Relaxed structures from a DFT study of interstitial O near the interface of amorphous HfO2 on amorphous In2O3

They can include metastable forms and reference structures, such as a clean host or a free molecule. Learned potentials proposed many of the starting structures, and made any amorphous part.

A periodic cell (Hf40In52O159), relaxed in r2SCAN:
251
Lattice="11 0 0 0 11 0 0 0 26.2338" pbc="T T T"
O 7.722 3.736 0.005
O 9.578 7.129 0.242
Hf 7.768 8.135 0.198
O 5.973 9.387 0.199
Hf 5.883 5.213 0.314
O 0.015 4.602 0.4
O 0.986 0.932 0.535
In 1.925 5.657 0.488
O 4.119 6.204 0.456
In 9.799 0.253 0.666
O 7.691 0.91 0.753
O 2.709 3.676 1.005
O 2.252 9.611 1.086
In 5.637 0.214 1.425
In 0.718 2.95 1.442
In 4.636 7.918 1.436
O 3.713 1.281 1.595
O 6.648 7.047 1.636
O 8.719 9.354 1.63
O 3.599 9.65 1.688
In 10.884 8.304 1.837
O 9.855 2.01 1.933
O 1.667 7.157 2.025
In 7.854 2.83 2.107
O 5.68 4.474 2.151
In 2.06 0.216 2.487
O 6.057 1.882 2.665
In 4.192 3.019 2.728
O 0.978 4.723 2.941
O 8.232 4.678 3.126
O 0.184 10.184 3.066
O 1.317 1.973 3.319
O 5.731 10.067 3.285
In 7.656 9.179 3.361
In 6.439 5.932 3.527
O 4.45 7.247 3.488
In 10.132 5.348 3.626
O 10.133 7.483 3.716
In 2.407 6.354 3.776
In 10.249 1.431 3.958
O 8.212 1.975 4.126
O 3.498 4.449 4.185
O 7.282 7.556 4.483
O 2.684 10.546 4.508
In 6.338 0.89 4.611
O 4.344 1.963 4.684
In 1.552 3.588 4.7
O 10.408 3.405 4.829
In 4.274 9.001 4.772
In 0.807 9.544 5.008
O 7.962 10.426 4.973
O 2.291 8.009 5.191
In 8.272 3.596 5.507
O 6.408 4.995 5.465
O 1.293 5.581 5.584
O 10.741 0.451 5.709
O 9.248 5.495 5.681
In 9.008 7.515 5.692
In 4.796 3.676 5.849
In 3.207 0.827 6.157
O 6.684 2.377 6.246
O 5.116 10.66 6.164
O 1.848 2.538 6.467
O 10.416 8.879 6.485
O 4.628 7.897 6.612
In 9.029 10.537 6.702
In 10.762 4.91 7.02
In 2.634 6.721 6.969
O 4.17 5.175 7.248
In 6.011 6.325 7.18
O 7.591 7.885 7.199
In 0.333 1.581 7.546
O 4.21 2.302 7.501
O 9.634 3.088 7.456
O 1.894 10.875 7.634
In 6.014 1.35 7.906
In 5.731 9.313 7.86
O 1.562 5.001 8.144
O 7.419 10.75 8.096
O 10.084 6.454 8.289
O 10.143 0.095 8.425
In 2.965 3.595 8.553
O 7.283 5.135 8.609
O 1.713 7.684 8.556
In 0.405 9.272 8.59
O 4.717 10.924 9.027
In 8.278 7.155 9.091
O 5.929 7.63 9.108
O 1.503 2.151 9.379
In 8.7 3.487 9.351
In 2.672 0.336 9.616
O 6.629 2.363 9.634
In 0.703 6.067 9.701
O 9.578 8.847 9.692
O 10.44 4.377 10.01
In 8.627 10.792 10.005
O 4.042 4.178 10.193
In 6.033 4.464 10.189
O 1.358 9.97 10.452
O 9.333 1.797 10.641
In 5.581 0.793 10.886
O 6.681 9.985 10.867
In 0.351 2.878 11.091
O 7.921 7.296 11.182
In 5.677 7.993 11.165
O 7.832 4.255 11.306
O 3.569 7.425 11.258
O 3.603 1.118 11.354
O 0.467 7.145 11.444
O 1.673 4.715 11.543
O 5.734 5.888 11.737
In 9.693 8.261 11.806
In 1.997 8.594 11.875
In 3.652 5.414 11.96
O 9.04 10.279 12.063
In 8.278 2.58 12.43
O 6.731 1.182 12.52
O 0.959 1.591 12.746
In 7.669 5.856 12.744
O 10.226 3.675 12.877
In 0.221 5.503 12.939
In 3.033 2.245 13.036
O 4.45 3.703 13.12
O 5.828 8.66 13.196
In 7.196 10.241 13.221
O 0.205 9.046 13.29
In 10.493 10.998 13.324
O 9.501 6.79 13.403
O 3.121 9.087 13.558
O 9.264 1.567 14.02
O 7.202 3.51 14.164
O 1.593 3.94 14.233
O 3.977 6.093 14.162
O 3.644 1.028 14.604
Hf 0.117 2.663 14.608
O 6.714 6.04 14.581
O 0.781 6.452 14.729
Hf 4.521 8.104 14.718
O 8.734 9.297 14.677
Hf 5.393 4.339 14.801
In 2.24 10.447 14.828
O 6.886 0.364 15.146
O 0.494 0.555 15.141
Hf 10.44 8.038 15.12
Hf 2.425 5.521 15.516
Hf 7.927 2.224 15.605
O 9.677 3.656 15.644
O 1.194 8.845 15.716
O 3.588 3.873 15.933
O 6.165 8.445 15.853
O 3.856 9.769 16.083
Hf 4.92 0.638 16.189
O 5.891 2.622 16.248
O 9.231 6.557 16.266
O 3.336 7.196 16.332
Hf 7.145 6.855 16.442
Hf 8.074 10.091 16.477
O 9.123 0.854 16.593
O 0.878 2.457 16.611
O 5.69 5.379 16.705
O 10.05 9.417 16.896
Hf 9.389 4.758 17.278
Hf 0.071 0.768 17.4
O 1.721 5.07 17.359
Hf 2.268 8.538 17.377
O 8.029 3.252 17.462
O 6.241 10.737 17.478
O 3.653 1.188 17.623
Hf 2.56 3.137 17.639
O 7.846 8.391 17.755
O 1.521 10.434 17.865
Hf 6.231 4.003 17.993
O 0.649 7.5 18.109
O 7.643 5.633 18.237
O 4.392 3.449 18.552
O 10.594 4.466 18.785
Hf 9.904 8.627 18.787
O 8.469 10.4 18.824
O 10.064 1.574 19.045
O 1.483 1.683 18.957
Hf 6.564 9.694 19.119
O 3.165 9.065 19.193
Hf 1.2 5.835 19.346
Hf 2.913 0.17 19.359
O 5.832 7.856 19.351
O 3.138 6.287 19.546
O 2.12 3.905 19.626
O 9.053 7.197 19.894
O 4.959 10.748 19.908
Hf 0.225 2.94 20.128
O 6.13 4.468 20.074
Hf 7.139 6.405 20.198
O 10.503 9.906 20.216
Hf 8.93 0.611 20.432
Hf 4.091 3.682 20.517
Hf 4.022 7.682 20.49
O 7.201 1.81 20.609
O 0.508 7.412 20.62
O 3.649 1.717 20.8
O 7.178 10.255 21.064
O 0.277 4.907 21.178
O 1.921 10.767 21.203
O 8.418 5.133 21.279
O 9.566 2.498 21.362
Hf 5.62 0.784 21.537
O 5.475 6.649 21.468
Hf 0.835 9.098 21.676
Hf 9.899 6.522 21.815
Hf 7.439 3.5 21.85
O 1.071 2.47 21.986
O 3.184 4.731 21.961
O 7.788 7.589 21.987
O 2.782 8.097 22.02
O 5.363 2.864 22.147
O 9.337 0.118 22.375
O 10.007 8.511 22.593
O 4.264 10.939 22.74
Hf 2.491 1.098 22.78
Hf 8.055 9.547 22.868
Hf 1.316 4.444 23.008
O 6.437 4.807 23.199
O 0.679 6.467 23.172
Hf 10.203 1.803 23.299
Hf 6.447 6.831 23.359
O 6.796 0.343 23.55
O 8.192 2.803 23.553
Hf 4.415 4.43 23.608
O 6.14 8.861 23.584
O 0.821 0.608 23.825
O 2.962 2.853 23.793
O 1.121 9.041 23.77
O 9.255 6.252 23.872
O 4.517 6.489 23.872
O 10.757 3.658 24.01
Hf 2.614 7.344 23.983
O 2.517 5.237 24.498
Hf 5.018 10.278 24.558
Hf 10.487 7.832 24.655
O 3.144 0.48 24.846
O 8.594 8.97 24.761
O 3.456 8.971 24.946
O 9.329 1.132 25.034
Hf 7.382 1.74 25.111
O 5.029 3.771 25.445
In 9.418 4.766 25.351
O 6.914 6.557 25.377
Hf 1.657 10.229 25.377
O 5.461 1.049 25.642
O 1.269 7.321 25.576
In 3.517 2.252 25.886
O 10.863 9.515 26.201

A periodic cell (Hf40In52O159, charge -1, net moment 1 μB), relaxed in r2SCAN:
251
Lattice="11 0 0 0 11 0 0 0 26.2338" pbc="T T T"
O 7.69 3.716 0
O 5.999 9.485 0.108
O 9.525 7.125 0.224
Hf 7.637 8.121 0.218
Hf 5.748 5.367 0.355
In 1.786 5.515 0.401
O 0.87 0.893 0.477
O 10.879 4.527 0.454
O 3.967 6.249 0.45
In 9.69 0.242 0.64
O 7.623 0.928 0.743
O 2.617 3.614 0.953
O 2.012 9.562 1.059
In 3.555 8.105 1.158
In 5.609 0.155 1.45
In 0.661 2.835 1.414
O 3.667 1.259 1.544
O 6.705 6.918 1.571
O 8.684 9.387 1.584
In 10.891 8.35 1.747
O 9.797 1.956 1.966
O 1.696 7.104 1.959
In 7.791 2.815 2.058
O 5.606 4.444 2.127
O 4.031 9.747 2.322
In 2.131 0.088 2.502
O 6.02 1.837 2.664
In 4.182 2.957 2.709
O 0.931 4.675 2.912
O 0.171 10.15 3.107
O 8.158 4.622 3.177
O 1.282 1.865 3.283
O 4.342 7.149 3.407
In 7.745 9.182 3.362
In 10.078 5.345 3.496
In 6.243 6.017 3.454
O 5.866 10.124 3.496
O 10.07 7.466 3.584
In 2.39 6.251 3.732
In 10.196 1.36 3.989
O 8.173 1.966 4.107
O 3.452 4.37 4.144
O 7.23 7.565 4.432
In 1.532 3.485 4.634
In 4.229 8.941 4.582
O 2.682 10.54 4.627
In 6.362 0.921 4.671
O 4.346 1.957 4.699
O 10.381 3.369 4.885
In 0.801 9.552 5.046
O 8.105 10.434 4.957
O 2.235 7.967 5.091
In 8.138 3.72 5.295
O 6.322 5.073 5.401
O 1.313 5.526 5.517
O 9.256 5.519 5.604
In 8.971 7.524 5.594
O 10.741 0.43 5.763
In 4.763 3.696 5.842
In 3.248 0.84 6.214
O 6.698 2.489 6.263
O 5.234 10.865 6.315
O 1.846 2.527 6.452
O 4.613 8.005 6.526
O 10.403 8.81 6.486
In 10.79 4.788 6.823
In 9.031 10.48 6.762
In 2.617 6.729 6.854
In 5.966 6.386 7.141
O 7.605 7.908 7.144
O 4.13 5.248 7.177
O 4.212 2.372 7.527
In 0.344 1.578 7.577
O 9.813 3.105 7.659
O 1.911 10.886 7.68
In 5.684 9.39 7.849
In 6.036 1.404 7.925
O 1.504 4.983 8.092
O 7.447 10.771 8.153
O 9.837 5.994 8.417
O 1.603 7.674 8.39
O 10.16 0.077 8.468
In 2.934 3.625 8.57
O 7.209 5.18 8.585
In 0.47 9.367 8.586
In 8.194 7.214 9.053
O 5.92 7.7 9.066
O 4.697 10.931 9.071
O 1.51 2.146 9.395
In 9.012 3.968 9.393
In 0.631 6.159 9.532
O 9.645 8.766 9.628
In 2.701 0.359 9.672
O 6.482 2.305 9.737
In 8.631 10.847 10.036
O 4.051 4.368 10.088
In 6.067 4.372 10.164
O 1.427 9.917 10.443
O 10.698 4.526 10.505
O 9.386 1.863 10.608
O 6.667 9.988 10.897
In 5.532 0.799 10.951
In 0.383 2.655 11.171
O 7.924 4.276 11.246
O 7.942 7.309 11.158
In 5.705 7.985 11.163
O 3.614 7.395 11.273
O 3.562 1.176 11.412
O 0.618 7.035 11.39
O 5.801 5.861 11.701
In 9.776 8.205 11.711
O 1.966 4.196 11.9
In 2.043 8.562 11.897
In 3.737 5.383 11.966
O 9.057 10.214 12.044
In 8.326 2.566 12.395
O 6.787 1.173 12.519
In 0.275 5.32 12.727
In 7.693 5.84 12.724
O 0.917 1.422 12.855
O 10.244 3.553 12.966
In 2.943 2.409 13.063
O 4.574 3.676 13.123
O 5.854 8.632 13.21
O 0.225 8.952 13.194
In 7.197 10.231 13.208
O 9.57 6.712 13.294
In 10.385 10.842 13.511
O 3.131 9.09 13.573
O 9.212 1.496 14.038
O 7.254 3.541 14.119
O 4.027 6.069 14.167
O 1.598 3.795 14.418
O 0.879 6.36 14.499
O 3.612 1.071 14.6
O 6.789 6.049 14.58
Hf 0.094 2.561 14.678
Hf 4.525 8.095 14.735
O 8.894 9.303 14.744
Hf 5.44 4.345 14.788
In 2.23 10.471 14.814
Hf 10.499 7.821 14.952
O 6.889 0.321 15.14
O 0.458 0.479 15.237
Hf 2.444 5.468 15.492
Hf 7.907 2.227 15.579
O 9.652 3.615 15.66
O 1.105 8.787 15.674
O 6.157 8.425 15.874
O 3.633 3.881 15.957
O 3.839 9.767 16.059
Hf 4.906 0.647 16.156
O 5.889 2.625 16.201
O 9.295 6.525 16.21
O 3.306 7.196 16.3
Hf 7.185 6.868 16.436
Hf 8.13 10.133 16.529
O 9.086 0.926 16.619
O 0.84 2.408 16.68
O 5.707 5.417 16.696
O 10.132 9.713 17.143
Hf 9.377 4.727 17.273
O 1.695 5.066 17.328
Hf 2.236 8.537 17.337
Hf 0.029 0.683 17.47
O 7.987 3.26 17.464
O 6.225 10.725 17.459
O 3.66 1.198 17.615
Hf 2.537 3.103 17.618
O 7.955 8.396 17.711
O 1.616 10.444 17.808
Hf 6.206 4.028 17.983
O 0.632 7.492 18.091
O 7.657 5.65 18.226
O 4.377 3.448 18.547
O 10.576 4.455 18.78
Hf 9.946 8.634 18.841
O 8.379 10.43 18.879
O 1.46 1.629 19.008
O 10.023 1.573 19.077
Hf 6.513 9.707 19.119
O 3.154 9.03 19.164
Hf 2.906 0.151 19.348
Hf 1.181 5.822 19.321
O 5.828 7.845 19.308
O 2.091 3.883 19.593
O 3.118 6.253 19.555
O 9.017 7.213 19.914
O 4.928 10.746 19.91
Hf 0.202 2.924 20.121
O 6.114 4.477 20.06
Hf 7.123 6.413 20.19
O 10.497 9.941 20.244
Hf 8.872 0.63 20.454
Hf 4.064 3.675 20.506
Hf 3.994 7.672 20.473
O 7.156 1.82 20.616
O 0.47 7.442 20.578
O 3.628 1.715 20.802
O 7.109 10.261 21.083
O 0.259 4.92 21.155
O 1.919 10.739 21.203
O 8.406 5.136 21.262
O 9.529 2.519 21.373
O 5.446 6.658 21.44
Hf 5.582 0.782 21.56
Hf 0.826 9.091 21.698
Hf 7.41 3.516 21.837
Hf 9.87 6.532 21.804
O 1.045 2.476 21.978
O 3.149 4.715 21.952
O 7.756 7.594 21.986
O 2.767 8.085 22.02
O 5.335 2.871 22.151
O 9.273 0.134 22.392
O 9.985 8.526 22.595
O 4.218 10.932 22.743
Hf 2.45 1.079 22.778
Hf 7.999 9.556 22.87
Hf 1.28 4.443 22.974
O 0.672 6.485 23.131
O 6.401 4.833 23.151
Hf 10.151 1.823 23.304
Hf 6.388 6.86 23.338
O 6.042 8.878 23.522
O 6.738 0.351 23.555
O 8.145 2.832 23.552
Hf 4.403 4.418 23.596
O 0.758 0.62 23.802
O 2.96 2.825 23.783
O 9.241 6.237 23.848
O 4.457 6.479 23.849
O 1.136 9.038 23.791
O 10.732 3.674 24.012
Hf 2.561 7.33 23.987
O 2.456 5.218 24.484
Hf 4.99 10.279 24.58
Hf 10.409 7.846 24.653
O 8.481 8.892 24.717
O 3.093 0.428 24.841
O 9.261 1.156 25.026
Hf 7.318 1.783 25.112
O 3.445 8.88 25.118
In 9.334 4.775 25.342
O 6.845 6.565 25.322
O 4.99 3.838 25.447
Hf 1.544 10.276 25.425
O 5.406 1.09 25.629
O 1.198 7.272 25.59
In 3.53 2.246 25.844
O 10.688 9.514 26.07

A periodic cell (Hf40In52O159), relaxed in r2SCAN:
251
Lattice="11 0 0 0 11 0 0 0 26.2338" pbc="T T T"
O 9.556 7.162 0.22
Hf 7.652 8.195 0.213
O 10.981 4.599 0.441
Hf 5.764 5.421 0.401
In 1.886 5.621 0.439
O 1.002 0.864 0.528
O 4.026 6.372 0.527
In 9.784 0.24 0.605
O 7.702 0.984 0.688
O 2.678 3.674 0.985
O 2.598 9.676 1.022
In 5.726 0.29 1.228
In 0.726 2.887 1.387
O 3.749 1.28 1.5
In 3.803 8.099 1.606
O 8.641 9.437 1.594
O 6.722 7.025 1.673
In 10.888 8.273 1.715
O 9.868 1.98 1.891
In 7.848 2.796 2.055
O 1.773 7.223 2.064
O 5.616 4.467 2.169
In 2.149 0.132 2.432
O 4.781 9.853 2.513
O 6.066 1.779 2.669
In 4.197 2.95 2.719
O 0.94 4.777 2.956
O 0.223 10.12 3.013
O 8.158 4.577 3.199
O 1.359 1.909 3.254
In 8.018 8.842 3.435
In 6.352 5.946 3.546
O 9.971 7.508 3.512
In 10.05 5.355 3.559
O 4.324 7.207 3.556
O 5.78 9.751 3.602
In 10.265 1.345 3.89
In 2.35 6.258 3.853
O 8.22 1.854 4.073
O 3.454 4.341 4.191
O 2.671 10.456 4.521
In 6.361 0.796 4.601
O 4.352 1.86 4.67
In 1.498 3.509 4.662
O 7.339 7.399 4.653
O 10.387 3.306 4.76
O 7.94 10.302 4.926
In 4.2 8.89 4.957
In 0.763 9.502 4.982
O 2.19 7.938 5.263
In 8.232 3.533 5.378
O 6.34 4.947 5.486
O 9.288 5.387 5.611
O 1.267 5.484 5.622
O 10.722 0.382 5.672
In 4.762 3.596 5.834
In 8.985 7.326 6.06
In 3.182 0.77 6.152
O 6.685 2.3 6.21
O 5.085 10.598 6.255
O 1.813 2.48 6.449
O 10.358 8.84 6.465
In 8.98 10.508 6.661
O 4.526 7.814 6.75
In 10.737 4.764 7.02
In 2.553 6.64 7.024
In 5.919 6.235 7.238
O 4.093 5.084 7.253
O 7.449 7.845 7.331
O 9.603 2.984 7.431
In 0.307 1.509 7.528
O 4.177 2.248 7.491
O 1.858 10.828 7.645
In 5.973 1.273 7.869
In 5.69 9.242 7.976
O 9.93 6.423 8.123
O 7.393 10.699 8.091
O 1.501 4.952 8.179
O 10.096 0.035 8.402
In 2.932 3.55 8.548
O 7.216 5.083 8.63
O 1.602 7.628 8.579
In 0.355 9.254 8.604
O 4.669 10.878 9.051
In 8.184 7.073 9.184
O 5.824 7.533 9.202
In 8.62 3.399 9.305
O 1.457 2.12 9.368
In 2.627 0.307 9.63
O 6.588 2.312 9.598
In 0.597 6.049 9.69
O 9.53 8.771 9.703
O 10.345 4.366 9.921
In 8.59 10.738 9.992
O 3.99 4.129 10.204
In 5.98 4.404 10.23
O 1.311 9.943 10.464
O 9.306 1.76 10.614
O 6.662 9.933 10.837
In 5.556 0.737 10.872
In 0.299 2.9 11.056
O 7.872 7.249 11.247
In 5.625 7.936 11.237
O 3.582 1.085 11.345
O 7.801 4.212 11.28
O 3.51 7.386 11.293
O 0.4 7.125 11.437
O 1.599 4.712 11.498
O 5.693 5.827 11.784
In 9.639 8.24 11.844
In 1.943 8.565 11.898
In 3.592 5.378 11.963
O 9.014 10.27 12.057
In 8.253 2.543 12.404
O 6.7 1.156 12.5
O 0.934 1.61 12.715
O 10.185 3.676 12.837
In 7.659 5.765 12.782
In 3.012 2.212 13.013
In 0.195 5.498 12.957
O 4.397 3.691 13.123
O 5.79 8.681 13.211
In 7.181 10.234 13.238
In 10.492 0.007 13.287
O 0.171 9.04 13.287
O 9.47 6.762 13.426
O 3.089 9.088 13.557
O 9.248 1.569 13.997
O 7.185 3.542 14.121
O 1.542 3.98 14.216
O 3.957 6.092 14.171
O 3.629 1.028 14.593
Hf 0.094 2.671 14.591
O 6.691 6.054 14.592
O 0.771 6.484 14.72
Hf 4.487 8.112 14.737
O 8.707 9.294 14.675
Hf 5.354 4.359 14.797
In 2.225 10.454 14.835
O 6.878 0.387 15.131
O 0.48 0.568 15.11
Hf 10.423 8.053 15.133
Hf 2.397 5.539 15.52
Hf 7.911 2.252 15.581
O 9.658 3.679 15.615
O 1.182 8.857 15.719
O 3.558 3.887 15.919
O 6.131 8.454 15.859
O 3.841 9.784 16.085
Hf 4.908 0.657 16.18
O 5.875 2.647 16.217
O 9.224 6.575 16.267
O 3.311 7.21 16.336
Hf 7.128 6.874 16.442
Hf 8.07 10.125 16.472
O 9.117 0.889 16.565
O 0.867 2.472 16.583
O 5.665 5.397 16.705
O 10.045 9.448 16.879
Hf 9.379 4.774 17.268
Hf 0.062 0.79 17.387
O 8.014 3.272 17.436
O 1.697 5.087 17.356
Hf 2.254 8.56 17.388
O 6.237 10.767 17.459
O 3.646 1.215 17.608
Hf 2.545 3.158 17.638
O 7.84 8.417 17.737
O 1.516 10.461 17.853
Hf 6.22 4.024 17.987
O 0.633 7.526 18.109
O 7.635 5.649 18.222
O 4.378 3.482 18.539
O 10.581 4.488 18.778
Hf 9.895 8.657 18.777
O 8.47 10.431 18.786
O 1.479 1.714 18.937
O 10.063 1.601 19.019
Hf 6.56 9.717 19.101
O 3.161 9.096 19.188
O 5.826 7.88 19.331
Hf 2.914 0.198 19.356
Hf 1.186 5.863 19.352
O 3.122 6.329 19.527
O 2.113 3.936 19.622
O 9.049 7.224 19.871
O 4.962 10.774 19.883
Hf 0.223 2.965 20.116
O 6.123 4.494 20.06
Hf 7.134 6.434 20.188
O 10.495 9.931 20.205
Hf 8.932 0.633 20.409
Hf 4.082 3.71 20.513
Hf 4.017 7.709 20.484
O 7.206 1.843 20.568
O 0.502 7.439 20.628
O 3.649 1.749 20.768
O 7.196 10.281 21.021
O 0.273 4.934 21.174
O 8.428 5.15 21.236
O 1.911 10.795 21.186
O 9.576 2.514 21.334
Hf 5.632 0.813 21.514
O 5.471 6.676 21.451
Hf 0.832 9.129 21.687
Hf 7.44 3.53 21.809
Hf 9.889 6.549 21.807
O 1.076 2.502 21.977
O 3.183 4.764 21.962
O 7.799 7.594 21.963
O 2.767 8.115 22.006
O 5.369 2.885 22.133
O 9.342 0.145 22.35
O 10.004 8.539 22.584
O 4.253 10.971 22.679
Hf 2.486 1.109 22.78
Hf 8.054 9.577 22.847
Hf 1.315 4.468 23.002
O 6.444 4.84 23.158
O 0.661 6.484 23.189
Hf 10.232 1.821 23.27
Hf 6.448 6.865 23.348
O 6.804 0.378 23.473
O 8.224 2.861 23.509
O 6.117 8.897 23.465
Hf 4.439 4.461 23.606
O 0.821 0.623 23.802
O 2.981 2.878 23.78
O 1.126 9.05 23.783
O 9.228 6.271 23.856
O 4.51 6.51 23.858
O 10.775 3.675 24.026
Hf 2.603 7.364 23.967
O 2.501 5.261 24.509
Hf 5.03 10.306 24.489
Hf 10.453 7.871 24.645
O 8.565 8.965 24.73
O 3.145 0.486 24.814
O 3.492 8.967 24.868
O 9.336 1.147 24.989
Hf 7.412 1.818 25.04
In 9.401 4.799 25.348
O 6.854 6.616 25.368
O 5.466 1.191 25.505
O 4.988 3.938 25.49
Hf 1.726 10.193 25.451
O 1.273 7.368 25.623
In 3.548 2.297 25.83
O 7.756 3.725 26.218
O 10.843 9.52 26.16
O 6.06 9.55 26.218

A periodic cell (Hf40In52O159, charge -2), relaxed in r2SCAN:
251
Lattice="11 0 0 0 11 0 0 0 26.2338" pbc="T T T"
O 7.697 3.64 -0.002
O 6.009 9.487 0.085
O 9.57 7.247 0.29
Hf 7.624 8.104 0.255
O 0.775 0.951 0.358
O 10.816 4.496 0.427
Hf 5.621 5.419 0.407
In 1.717 5.477 0.399
O 3.86 6.28 0.503
In 9.623 0.258 0.589
O 7.569 0.891 0.707
O 2.585 3.578 0.931
In 3.261 8.176 1.037
O 1.567 9.515 1.013
In 0.619 2.806 1.427
In 5.516 0.028 1.531
O 3.615 1.187 1.528
O 6.674 6.924 1.593
O 8.735 9.403 1.598
In 10.842 8.354 1.806
O 9.763 1.908 1.976
In 7.76 2.789 2.047
O 1.631 7.04 1.991
O 5.587 4.426 2.134
O 3.84 9.61 2.345
In 2.123 10.971 2.52
O 5.986 1.803 2.613
In 4.168 2.898 2.694
O 0.902 4.601 2.893
O 8.158 4.61 3.174
O 0.13 10.165 3.23
O 1.272 1.79 3.26
In 7.806 9.213 3.406
In 10.081 5.326 3.491
In 6.296 5.994 3.476
O 5.965 10.159 3.527
O 4.396 6.991 3.591
O 10.064 7.439 3.609
In 2.425 6.197 3.728
In 10.16 1.241 3.996
O 8.154 1.967 4.077
O 3.422 4.283 4.128
O 7.285 7.566 4.438
In 4.254 8.921 4.433
In 1.508 3.411 4.617
In 6.391 0.92 4.672
O 4.396 1.938 4.713
O 2.724 10.541 4.689
O 10.373 3.303 4.9
O 8.284 10.477 4.954
O 2.232 7.954 5.062
In 0.858 9.574 5.135
In 8.172 3.699 5.296
O 6.361 5.058 5.422
O 1.335 5.49 5.498
O 9.29 5.502 5.603
In 9.023 7.516 5.606
O 10.791 0.443 5.829
In 4.78 3.7 5.826
In 3.304 0.84 6.243
O 6.748 2.493 6.278
O 5.319 10.93 6.382
O 1.887 2.534 6.472
O 4.636 8.047 6.505
O 10.446 8.796 6.544
In 10.826 4.772 6.815
In 2.648 6.756 6.817
In 9.076 10.467 6.813
In 5.981 6.419 7.101
O 7.639 7.922 7.141
O 4.148 5.267 7.155
O 4.258 2.395 7.539
In 0.38 1.584 7.596
O 9.853 3.111 7.694
O 1.954 10.886 7.709
In 5.688 9.405 7.847
In 6.083 1.415 7.931
O 1.523 4.995 8.09
O 7.49 10.768 8.197
O 9.857 5.999 8.416
O 1.652 7.681 8.391
O 10.207 0.083 8.516
In 2.959 3.643 8.548
O 7.227 5.205 8.586
In 0.508 9.369 8.608
In 8.208 7.227 9.051
O 5.944 7.72 9.067
O 4.72 10.941 9.101
O 1.543 2.162 9.41
In 9.036 4.013 9.392
In 0.655 6.176 9.522
O 9.674 8.761 9.639
In 2.726 0.372 9.693
O 6.507 2.319 9.75
O 4.067 4.379 10.084
In 8.663 10.86 10.053
In 6.085 4.388 10.152
O 10.723 4.55 10.519
O 1.451 9.928 10.466
O 9.411 1.871 10.631
O 6.679 9.995 10.934
In 5.552 0.814 10.958
In 0.4 2.667 11.169
O 7.943 4.293 11.246
O 7.957 7.318 11.162
In 5.722 7.996 11.164
O 3.634 7.402 11.283
O 3.583 1.184 11.435
O 0.64 7.044 11.39
O 5.817 5.869 11.701
In 9.794 8.208 11.714
O 1.987 4.201 11.91
In 2.061 8.566 11.908
In 3.756 5.388 11.963
O 9.074 10.217 12.053
In 8.342 2.582 12.394
O 6.804 1.189 12.528
In 0.291 5.33 12.721
In 7.705 5.851 12.728
O 0.927 1.434 12.859
O 10.257 3.567 12.973
In 2.955 2.421 13.07
O 4.59 3.684 13.128
O 5.87 8.629 13.222
O 0.239 8.959 13.2
In 7.206 10.238 13.206
O 9.584 6.719 13.297
In 10.402 10.853 13.51
O 3.145 9.1 13.581
O 9.225 1.506 14.038
O 7.269 3.555 14.12
O 4.041 6.075 14.17
O 1.609 3.803 14.423
O 0.893 6.369 14.496
O 3.62 1.079 14.602
O 6.803 6.058 14.588
Hf 0.102 2.571 14.681
Hf 4.538 8.1 14.739
Hf 5.453 4.355 14.792
O 8.909 9.308 14.752
In 2.241 10.478 14.822
Hf 10.509 7.827 14.955
O 6.902 0.328 15.139
O 0.468 0.486 15.239
Hf 2.456 5.475 15.492
Hf 7.917 2.235 15.576
O 9.659 3.623 15.664
O 1.113 8.794 15.677
O 6.16 8.428 15.887
O 3.646 3.888 15.957
O 3.851 9.775 16.062
Hf 4.916 0.659 16.155
O 5.899 2.633 16.196
O 9.304 6.531 16.212
O 3.315 7.203 16.301
Hf 7.194 6.875 16.448
Hf 8.144 10.144 16.534
O 9.099 0.937 16.615
O 0.851 2.418 16.678
O 5.713 5.424 16.701
O 10.145 9.727 17.155
Hf 9.377 4.736 17.276
O 1.709 5.076 17.326
Hf 2.247 8.541 17.342
Hf 0.042 0.69 17.47
O 7.989 3.263 17.466
O 6.229 10.733 17.453
O 3.671 1.211 17.61
Hf 2.548 3.112 17.619
O 7.97 8.403 17.707
O 1.63 10.451 17.802
Hf 6.216 4.042 17.993
O 0.639 7.499 18.088
O 7.663 5.656 18.234
O 4.388 3.456 18.549
O 10.588 4.465 18.767
Hf 9.956 8.637 18.85
O 8.372 10.445 18.864
O 1.469 1.637 18.999
O 10.029 1.578 19.07
Hf 6.511 9.705 19.108
O 3.17 9.037 19.156
Hf 2.918 0.154 19.345
Hf 1.19 5.832 19.321
O 5.833 7.84 19.295
O 2.101 3.893 19.586
O 3.122 6.271 19.553
O 9.005 7.235 19.919
O 4.934 10.747 19.909
Hf 0.208 2.932 20.112
O 6.107 4.493 20.07
Hf 7.11 6.428 20.228
O 10.486 9.957 20.247
Hf 8.869 0.632 20.441
Hf 4.071 3.678 20.512
Hf 4.005 7.681 20.484
O 7.153 1.825 20.613
O 0.457 7.459 20.569
O 3.638 1.719 20.794
O 0.265 4.93 21.136
O 7.109 10.249 21.062
O 8.422 5.13 21.244
O 1.927 10.735 21.178
O 9.53 2.518 21.365
O 5.446 6.699 21.468
Hf 5.588 0.781 21.569
Hf 0.825 9.098 21.702
Hf 7.403 3.53 21.834
Hf 9.864 6.538 21.809
O 1.075 2.5 21.934
O 3.168 4.739 21.947
O 7.753 7.578 21.986
O 2.765 8.077 22.014
O 5.339 2.873 22.159
O 9.236 0.134 22.382
O 9.973 8.537 22.601
O 4.203 10.95 22.734
Hf 2.45 1.093 22.753
Hf 7.962 9.565 22.858
Hf 1.294 4.442 22.952
O 6.392 4.876 23.114
O 0.669 6.478 23.114
Hf 10.115 1.815 23.288
Hf 6.423 6.9 23.413
O 5.947 8.9 23.444
O 6.721 0.351 23.529
O 8.127 2.89 23.563
Hf 4.414 4.442 23.605
O 0.72 0.613 23.702
O 2.962 2.835 23.765
O 1.161 9.015 23.761
O 9.23 6.195 23.852
O 4.472 6.494 23.903
O 10.757 3.647 23.979
Hf 2.547 7.326 23.983
O 2.45 5.222 24.474
O 8.282 8.66 24.623
Hf 4.946 10.274 24.58
Hf 10.385 7.85 24.655
O 3.026 0.418 24.805
O 9.206 1.197 24.987
Hf 7.255 1.796 25.131
O 3.404 8.888 25.168
In 9.294 4.644 25.252
O 6.83 6.504 25.382
Hf 1.39 10.344 25.378
O 4.981 3.853 25.456
O 5.352 1.075 25.605
O 1.179 7.26 25.584
O 10.461 9.665 25.674
In 3.507 2.222 25.831
